Computed values

* NpO₃ (#167): DFT (r2SCAN) mass density 7.02 g/cc, decomposition energy (negative if stable) 33 meV/atom, crystal binding energy relative to isolated atoms 6.16 eV atom⁻¹
* Na₃BaYO₄ (#8): DFT (r2SCAN) mass density 4.10 g/cc, decomposition energy (negative if stable) 59 meV/atom, crystal binding energy relative to isolated atoms 4.67 eV atom⁻¹
* CaMgSi (#189): DFT (r2SCAN) mass density 2.26 g/cc, crystal binding energy relative to isolated atoms 3.31 eV atom⁻¹
* Ru₂B (#194): DFT (r2SCAN) mass density 10.45 g/cc, decomposition energy (negative if stable) 60 meV/atom, crystal binding energy relative to isolated atoms 6.44 eV atom⁻¹, density of states at the Fermi energy 0.46 per eV per atom